formula; symmetry; measured; theory; result
CrSeCl; I41md; -; r²SCAN; "mass per unit volume 4.21 g/cm3; ΔE vs. competing phases 12 meV per atom; energy of cohesion 3.59 eV per atom"
Ba2Pd3In; R-3m; -; r²SCAN; "mass per unit volume 8.28 g/cm3; ΔE vs. competing phases 74 meV per atom; energy of cohesion 3.72 eV per atom; density of states at the Fermi level 0.64 per eV per atom"
MgFe2O3; C2; -; r²SCAN+U; "mass per unit volume 5.09 g/cm3; ΔE vs. competing phases 19 meV per atom"
Mn2NiAuBi2; P-4m2; -; r²SCAN; "mass per unit volume 10.27 g/cm3; energy of cohesion 3.28 eV per atom; density of states at the Fermi level 0.197 per eV per atom"
Hf3Zr2Sn3B; P63/mcm; -; r²SCAN; "mass per unit volume 9.99 g/cm3; ΔE vs. competing phases 1 meV per atom; energy of cohesion 5.81 eV per atom; density of states at the Fermi level 0.55 per eV per atom"
Eu2P2O7; C2/m; -; r²SCAN+rVV10; "mass per unit volume 4.99 g/cm3; energy of cohesion 5.82 eV per atom"
TbNiSi2; Cmcm; -; PBE; "mass per unit volume 6.91 g/cm3; ΔE vs. competing phases -26 meV per atom; density of states at the Fermi level 0.39 per eV per atom"
Hg2OCl; C2/c; density = 9.31 g/cm³ (terlinguaite, X-ray); r²SCAN+rVV10; "mass per unit volume 9.28 g/cm3; ΔE vs. competing phases -7 meV per atom; energy of cohesion 2.01 eV per atom"